formula & system & theory & remark & distance from the added H to the nearest Zr (after relaxation) [Å] & distance from the added H to the nearest O (after relaxation) [Å] & distance from the added H to the nearest Hf (after relaxation) [Å] \\
\hline
ferroelectric Pca2_1 Hf$_{0.5}$Zr$_{0.5}$O$_{2}$(111) film sandwiched between Ru(0001) electrodes under short-circuit conditions & 6 cation planes thick, ordered alloy, hcp Ru strained to fit the film, abrupt single-domain model, polarization counted from cubic fluorite, polarized from bottom to top, with one added H atom just above cation plane 1 from the bottom (by its place in the cubic fluorite), one per 45 Å², neutral cell & r²SCAN+rVV10 & not checked against measurements & 2.30 & 1.01 & 2.63 \\